crystal	space group	case	method	remark	a_iso for calcium-43 [MHz]	anisotropic ⁴³Ca hyperfine constant b (A∥ = a + 2b) [MHz]
monoclinic HfO2	P2_1/c	Ca at the Hf position adjacent to an O vacancy, charge +1, spin 1/2, on the O site with 3 Hf at a mean 2.08 Å, about C1 symmetry, nucleus: Ca with 6 O at 2.20 to 2.32 Å, part of the defect, 2.26 Å from the atom with the most spin	DD-PBE0 on HSE06 geometries	this charge is never the stable one; the isotropic part lacks core polarization	2.27	-0.65